Computed values

Calculations on Al$_6$NP$_4$As (P3m1) (pressurized to 4 GPa) with MS1 yield an onset of strong absorption (10 per μm) of 3.841 eV, a reflectance at 589 nm of 23.86 %, a refractive index at 589 nm of 2.907, an extinction coefficient at 589 nm of 0.074, a refractive index at 193 nm of 2.050 and an extinction coefficient at 193 nm of 2.725. Calculations on ordered In$_{0.5}$Ga$_{0.25}$Al$_{0.25}$N (Amm2) with DFT-PBEsol yield an onset of strong absorption (10 per μm) of 2.480 eV, a reflectance at 589 nm of 21.38 %, a refractive index at 589 nm of 2.660, an extinction coefficient at 589 nm of 0.372, a refractive index at 193 nm of 2.294 and an extinction coefficient at 193 nm of 1.554.